amorphous InGaZnO4 (a-InGaZnO4), O atom (bonded to 2 In and 2 Zn; 2.60 Å from the defect) at interstitial H (charge -1; as a hydroxyl; nearest metals Ga at 2.3 Å, In at 2.8 Å, In at 2.9 Å, In at 3.2 Å and In at 3.3 Å) / HSE06 on r2SCAN geometries (remark: such values missed their lab check; a learned potential made the glass; it may ionize in a larger cell; metals trap two of the electrons, and in HSE06 such forms are almost never as stable as charge +1) / quadrupole coupling C_Q of ¹⁷O: -1.44 MHz